a-Al2O3 (7.2 OH/nm²), reaction [C4H7O2]* + MoO2Cl2 → Cl* + [C4H7O2]MoO2Cl* at a full inhibitor layer of butanoic acid (bound by nPrCOOH + OH* → C4H7O2* + H2O; 4.5 per nm²), 1.11 nm² supercell by r2SCAN+rVV10 (remark: an unconfirmed saddle; one patch of a glass that a learned potential made; the slab has a lower form) -> dTS(Mo–O), reacting atoms 2.24 Å, dTS(Cl–Al), reacting atoms 2.55 Å, dTS(Mo–Cl), reacting atoms 2.37 Å, dTS(O–Al), reacting atoms 2.09 Å
bare W(110), reaction [O]* + MoCl5 → Cl* + [O]MoCl4 at a full inhibitor layer of butanoic acid (bound by nPrCOOH → C4H7O* + O* + ½ H2; 4.0 per nm²), 1.48 nm² cell by r2SCAN+rVV10 (remark: an unconfirmed saddle) -> dTS(Mo–O), reacting atoms 3.23 Å, dTS(Mo–Cl), reacting atoms 2.36 Å, dTS(Cl–W), reacting atoms 2.73 Å, dTS(O–W), reacting atoms 2.04 Å
a-HfO2 (6.7 OH/nm²), reaction [C2H5O]* + MoCl5 → Cl* + [C2H5O]MoCl4 at a full inhibitor layer of ethanol (bound by EtOH + OH* → C2H5O* + H2O; 5.9 per nm²), 1.19 nm² supercell by r2SCAN+rVV10 (remark: an unconfirmed saddle; one patch of a glass that a learned potential made) -> dTS(Mo–O), reacting atoms 1.98 Å, dTS(Cl–Hf), reacting atoms 2.91 Å, dTS(Mo–Cl), reacting atoms 2.43 Å, dTS(O–Hf), reacting atoms 2.66 Å
bare Mo(110) slab, reaction [CHO2]* + Mo(CO)6 → [CHO2]Mo(CO)5* + CO at a full inhibitor layer of HCOOH (bound by HCOOH → CHO2* + ½ H2; 7.2 per nm²), less one molecule per cell,, 1.54 nm² supercell by r2SCAN+rVV10 -> dTS(Mo–O), reacting atoms 3.10 Å, dTS(Mo–C), reacting atoms 3.00 Å
amorphous SiO2 with 4.1 OH per nm², reaction Mo(CO)6 → Mo(CO)5* + CO at a full inhibitor layer of pivalic acid (bound by tBuCOOH + OH* → C5H9O2* + H2O; 2.8 per nm²), less one molecule per cell,, 1.45 nm² cell by r2SCAN+rVV10 (remark: one patch of a glass that a learned potential made; the slab has a lower form) -> dTS(Mo–O), reacting atoms 2.90 Å, dTS(Mo–C), reacting atoms 2.96 Å
hydroxylated m-ZrO2(-111) with 4.5 bridging OH/nm², reaction MoCl5 → MoCl4* + Cl* at a full inhibitor layer of (dimethylamino)trimethylsilane (bound by SiMe3(NMe2) + H* → SiC3H9* + C2H7N; 3.0 per nm²), less one molecule per cell,, 1.33 nm² supercell by r2SCAN+rVV10 -> dTS(Mo–O), reacting atoms 1.81 Å, dTS(Cl–Zr), reacting atoms 2.76 Å, dTS(Mo–Cl), reacting atoms 3.14 Å